First-principles data

| Compound | Symmetry | Functional | Enthalpy of mixing ΔH_mix from the I-42m end members Ga4GeSb2Te and Al4GeSb2Te [meV per atom] |
|---|---|---|---|
| AlGa3GeSb2Te | Cm | r²SCAN+D3(BJ) | 1.732 |